Computed values

compound & space group & case & theory & remark & result \\
\hline
breaking of the silicon-silicon bond in Si(SiH$_3$)$_2$(OH)-SiH$_3$ (a molecular model of silicon) by the HF$_2$⁻ ion in water & - & no further explicit waters, etchant at 1 mol/L, associative path & ωB97M-V/C-PCM//B3LYP-D4 & this method missed its lab check; the change with temperature is unreliable; with so few waters the separated reactants lie too high, so the etchant seems too reactive & log10 of the Eyring rate per bond in s⁻¹ (80 °C, 1 mol/L of etchant) 3.4 \\
missing oxygen atom in amorphous In-Ga oxide with an In-to-Ga atomic ratio of 1:2 & - & 180-atom cell, configuration 2, Fermi energy at the conduction band edge, ½O$_2$ reference & HSE06 & a learned potential made the glass; not checked against measurements; corrected for the glass's own relaxation & formation energy at the most stable site (charge +2) 2.54 eV \\
TaAl$_3$ (tantalum trialuminide) & I4/mmm, No. 139 & decohesion between adjacent (110) planes, D022 structure, cut between atomic planes 1.36 Å apart, with Al outermost on one side and Ta and Al on the other & PBEsol on rescaled r2SCAN geometries & not checked against measurements & relaxed work of separation (both faces together, in the 1×1 cell) 3.51 J/m²; rigid work of separation (both faces together, unrelaxed) 4.59 J/m²; peak traction (in rigid separation, estimated at r2SCAN's peak opening) 30.8 GPa \\
InGaZnO$_4$ (indium gallium zinc oxide) & P2/m, No. 10 & substitutional rhenium on the gallium site, cation-ordered phase, lowest-total-energy configuration at each defect charge & r2SCAN & the supercell may bias an open shell's anisotropy; not checked against measurements & lowest principal value of the elastic dipole (positive if it expands the crystal) (charge +3, Fermi level at the valence band top) 10.4 eV; middle principal value of the elastic dipole (positive if it expands the crystal) (charge +3, Fermi level at the valence band top) 13.6 eV; highest principal value of the elastic dipole (positive if it expands the crystal) (charge +3, Fermi level at the valence band top) 24.9 eV \\
2H-moly disulfide & P6$_3$/mmc, No. 194 & substitutional iridium on the molybdenum site & HSE06 & - & highest stable charge 1 e; lowest stable charge -1 e \\
clean Si(111)-2×2 with adatoms & - & band of the umbrella of SiH3 bonded to Si (one mode per cell) at the reacting site after the step Si2H6(g) → Si2H5* + H* (at an adatom and the nearest rest atom (bare Si and bare Si)), 1.5 nm² cell & PBEsol & not checked against measurements; the product may have lower forms; rough, from few k-points & infrared intensity (per cell, summed over both in-plane directions) 290 km/mol \\
gaseous VOBr⁺ & - & doublet, cation of: bromooxovanadium & ωB97X-D3(BJ) & - & harmonic wavenumber (mode 1 of 3 in ascending order) 188 cm-1; harmonic wavenumber (mode 2 of 3 in ascending order) 418 cm-1; harmonic wavenumber (mode 3 of 3 in ascending order) 1213 cm-1 \\
surface reaction cyclo[CH(SiI$_2$)CHCHCHCH](ads) → Cp(ads) + SiI$_2$(ads) on Si-terminated IrSi(011) in the b < a < c setting & - & - & harmonic transition-state theory on optB88-vdW//rev-vdW-DF2 & the same calculation in rev-vdW-DF2 missed its lab check on barriers & log10 of the forward rate constant in s⁻¹ (200 °C) 6.0; log10 of the forward rate constant in s⁻¹ (300 °C) 7.3; log10 of the forward rate constant in s⁻¹ (400 °C) 8.2; log10 of the backward rate constant in s⁻¹ (300 °C, per site at unit coverages) 9.0 \\
reaction Rh(EtCp)(CO)2(g) + 7 O2(g) → Rh(s) + 7 CO2(g) + 2 CO(g) + 9/2 H2(g) & - & - & rev-vdW-DF2 & this method missed its lab check, putting depositions too far uphill & electronic reaction energy -25.81 eV; reaction free energy with each gas at 1 bar (200 °C) -29.62 eV; reaction free energy with each gas at 1 bar (300 °C) -30.26 eV; reaction free energy with each gas at 1 bar (400 °C) -30.92 eV \\
amorphous HfO$_2$ with 6.7 OH/nm² & - & reaction O-H* + Hf(NMe2)4 → O-Hf(NMe2)3* + HNMe2 (Hf(NMe2)4 = tetrakis(dimethylamido)hafnium) at a full inhibitor layer of methanesulfonic acid (bound by MeSO3H + OH* → CH3SO3* + H2O; 4.2 per nm²), 1.19 nm² slab cell, gas phase at 10 Pa & transition-state theory on r2SCAN+rVV10 & not checked against measurements; a surface atom is drawn up, over an unknown barrier; from a constrained structure, not a true saddle; one patch of a glass that a learned potential made; other bonds change too; the top may be a constrained point on the way into the layer; with estimated vibrations & log10 of the net rate per site in s⁻¹, ignoring competing reactions (150 °C) -14.7; log10 of the net rate per site in s⁻¹, ignoring competing reactions (250 °C) -13.3; log10 of the net rate per site in s⁻¹, ignoring competing reactions (350 °C) -12.4 \\
gas-phase dissociative electron attachment e⁻ + Si(CH2Ph)Cl3 → SiCl3⁻ + CH2Ph & - & - & r2SCAN-D4//ωB97X-D3(BJ) & not checked against measurements & thermochemical threshold energy at 0 K 0.40 eV \\
α-trisilicon tetranitride & - & substitutional palladium on the silicon site, Wyckoff 6c, CN = 4 (N), d$_{avg}$ = 1.74 Å & r2SCAN & the spin is unsure & unpaired electrons (charge +2) 0.0; unpaired electrons (charge +1) 1; unpaired electrons (charge -3) 1; unpaired electrons (charge -4) 0.0; local moment on the Pd atom (charge +1, in its PAW sphere) 0.36 μB; local moment on the Pd atom (charge -3, in its PAW sphere) 0.56 μB \\
AlCpI2 adsorbed on Al/Ir-terminated IrAl(110) & - & - & RPBE//rev-vdW-DF2 & the same calculation in rev-vdW-DF2 missed its lab check; some starts fell apart, so it may be short-lived & adsorption energy (negative if bound) -1.67 eV; formation energy (against Al(s), CH4(g), HI(g) and H2(g)) 2.94 eV \\
amorphous Al$_2$O$_3$ with 7.2 OH/nm² & - & reaction O-H* + AlMe2(OiPr) → O-AlMe(OiPr)* + CH4 (AlMe2(OiPr) = isopropoxodimethylaluminium) at a full inhibitor layer of acetylacetone (enol) (bound by Hacac + OH* → C5H7O2* + H2O; 3.6 per nm²), surface cell area 1.11 nm² & r2SCAN+rVV10 & one patch of a glass that a learned potential made; the slab has a lower form & Bader charge of the reacting O atom at the transition state -1.64 e; Bader charge of the reacting H atom at the transition state 0.14 e; Bader charge of the reacting Al atom at the transition state 2.49 e; Bader charge of the reacting C atom at the transition state -0.38 e \\
monoclinic P21/c ZrO$_2$ with 18.8% cation-site Dy doping and 4.69% of O sites vacant for charge compensation & - & stress-free, Zr$_{26}$Dy$_6$O$_{61}$ SQS supercell, one configuration & LDA & not checked against measurements & mean optical permittivity 5.04 \\
Co substituting for Si at the Σ9 (221)[1-10] symmetric tilt grain boundary in fluorite CoSi2 & - & one antisite atom per 1.27 nm² & r2SCAN & not checked against measurements; a lower, rearranged form isn't counted & Rice-Wang change in the work of separation per antisite atom (negative if embrittling) (antisite atom at its most stable site on either fracture surface) -0.32 eV; change in the work of separation per area (antisite atom at its most stable site on either fracture surface) -0.04 J/m²; free-surface segregation energy from a substitutional site in bulk CoSi2 (negative if bound) (antisite atom at its most stable site on either fracture surface) -0.97 eV \\
4H-SiC & P63mc & B on C's site next to interstitial O, 4H polytype, charge +1, Cs symmetry, local vibrational mode: the 2nd highest of 4, an asymmetric Si-B-Si stretch & RPBE at r2SCAN's lattice & - & harmonic wavenumber 1004 cm-1 \\
O-precovered Ru(0001) (0.25 ML, hcp sites, 2×2) & - & surface Ru atom (bonded to 9 Ru, and to C of the adsorbate; 1.2 Å below the adsorbate-free surface's top heavy atom) beside intact adsorbed thiophene, adsorbate coverage of 0.99 per nm² & r2SCAN ΔSCF on r2SCAN+rVV10 geometries & its lab check passed, but had no case like this; partly dissociated, with a bond stretched by over 18%; a bond of the surface opens & core-level Ru 3d5/2 binding energy (from the Fermi level, calibrated to one measured line) 279.57 eV; core-level Ru 3d5/2 binding-energy shift (relative to the substrate's own line) -0.42 eV; initial-state part of the Ru 3d5/2 shift (relative to the substrate's own line) -0.39 eV; final-state (screening) part of the Ru 3d5/2 shift (relative to the substrate's own line) -0.03 eV \\
amorphous indium-gallium oxide (1:1 In:Ga) & - & O atom (bonded to 3 In and 1 Ga; to 2 In and 1 Ga without the defect; 2.98 Å from the defect) at an O vacancy holding two H (charge 0; as two H on metals; the missing O was bonded to 1 In and 2 Ga; nearest metals Ga at 1.9 Å, Ga at 2.0 Å, In at 2.2 Å, In at 3.2 Å and Ga at 3.2 Å) & LAK on r2SCAN geometries & such values missed their lab check; a learned potential made the glass & quadrupole coupling C_Q of ¹⁷O 2.26 MHz \\
the gas-phase dissociative electron attachment e⁻ + ZnH(NHtBu) → Zn(NHtBu) + H⁻ & - & - & PBE0-D3(BJ)//ωB97X-D3(BJ) & not checked against measurements & thermochemical threshold energy at 0 K 2.76 eV \\
the reaction Ir(C2H4)2Cp(g) + 37/4 O2(g) → Ir(s) + C2H4(g) + 7 CO2(g) + 9/2 H2O(g) & - & - & r2SCAN+rVV10//rev-vdW-DF2 & this method missed its lab check, putting depositions too far uphill & electronic reaction energy -39.01 eV; reaction free energy with each gas at 1 bar (200 °C) -40.14 eV; reaction free energy with each gas at 1 bar (300 °C) -40.42 eV; reaction free energy with each gas at 1 bar (400 °C) -40.70 eV \\
gas-phase reaction SiCl3N(CH3)2 → SiCl3NCH3 + CH3 & - & - & a collision-limit estimate on r2SCAN-D4//PBE0-D3(BJ) with Lindemann falloff & not checked against measurements & log10 of an upper bound on the rate constant in s⁻¹ (300 °C, in 100 Pa of N2) -10.0 \\
[Zr(C$_5$H$_7$O$_2$)(OH)$_3$(H$_2$O)](aq) & - & octahedral, singlet, ligand bound by 2 carbonyl O; ligand, in any protonation state: acetylacetonate & ωB97M-V/SMD//B3LYP-D4 with 12 explicit outer waters & - & total intrinsic atomic orbital charge on the outer waters -0.06 e \\
one Sr atom on free-standing monolayer h-BN with a four-atom hole (one N and its three neighbours) & - & - & HSE06+rVV10 on r2SCAN+rVV10 geometries & the same calculation in r2SCAN+rVV10 missed its lab check & binding energy (at its deepest site, against the free atom, positive if bound) 8.51 eV; energy relative to the free atom (at the transition state for passing through) -8.40 eV; energy relative to an adatom on the pristine sheet (at its deepest site) -8.27 eV; energy relative to an adatom on the pristine sheet (at the transition state for passing through) -8.16 eV \\